Compound, Symmetry, System, Functional, Remark, Surface energy per unit area [J m⁻²]
KCuPdSe5, P21/m, (20-3) surface, r²SCAN, -, 0.35
(111)-oriented eta-carbide-type Zr3Zn3O surface, -, -, r²SCAN, -, 1.64
(111)-oriented B4 Mn1 W3 surface, #25, -, r²SCAN, -, 2.55
(11-21)-oriented Hf2 O1 surface, #162, -, r2SCAN+rVV10, -, 2.11
(110)-oriented Au2 In1 Th1 surface, #225, -, r2SCAN+rVV10, -, 1.30
LaPt2Zn4, P42/mnm, (111) surface, r²SCAN, -, 1.23
ZnInAlO4, R3m, (10-17) surface, r²SCAN, may be polar, 1.67
Mg3Ag2, R-3m, (0001) surface, r²SCAN, -, 0.95
(211)-oriented Ca8 O24 Si1 Ti7 surface, #87, -, r²SCAN, -, 1.21
Ga7Al24WN32, P1, (111) surface, r²SCAN, may be polar, 2.01
(11-20)-oriented Ca4 O6 Pd1 surface, #167, -, r²SCAN, -, 1.00
(11-1)-oriented Nb8 O48 Pb16 Sn1 Ti3 Zn4 surface, #8, -, r²SCAN, perhaps lowered by a distortion, 1.35
(110)-oriented As1 Cl4 Cs10 N1 S8 surface, #44, -, r²SCAN, may be polar, 0.04
calcium monoaluminate (CaAl2O4), #11, (001) facet, r2SCAN+rVV10, -, 1.46
(310)-oriented antiperovskite Ni3CdN surface, -, no spin, LDA, -, 1.93
(100)-oriented Ag24 As1 S32 Sb7 surface, #8, -, r²SCAN, -, 0.18
(10-10)-oriented Mo1 Ru3 surface, #187, -, r²SCAN, -, 2.81
Tb3ThC2, R-3m, (01-15) surface, vdW-DF3-opt2, -, 1.08
(11-24)-oriented Ca1 Rh2 Si1 surface, #194, -, r²SCAN, -, 1.49
Li8As2Se, Immm, (015) surface, r2SCAN+rVV10, -, 0.59
TmAgTe2, P-3m1, (10-12) surface, r2SCAN+rVV10, -, 0.55
(112)-oriented Cu1 Ga3 Hf3 surface, #63, -, r²SCAN, -, 1.79
(110)-oriented β-magnesium molybdate surface, -, -, r²SCAN, -, 0.32
TaSn2, Fddd, (011) surface, LDA, -, 1.36
Y4Mo4O11, Pbam, (110) surface, r2SCAN+rVV10, may be polar, 1.89
(13-1)-oriented Os1 Si24 Ta11 surface, #5, -, r²SCAN, -, 2.17
thorium tetraboride (ThB4), #127, (111) facet, r2SCAN+rVV10, -, 2.50
NiOsO4, Cmmm, (010) surface, r²SCAN, -, 0.70
C54 TiGe2, Fddd, (101) surface, LDA, -, 1.69
(11-1)-oriented As3 Cd2 P1 Si2 surface, #5, -, r²SCAN, -, 0.67
LiSrP, P63/mmc, (11-20) surface, r²SCAN, -, 0.78
(111)-oriented Al1 Sb1 Ti6 surface, #200, -, r²SCAN, -, 1.80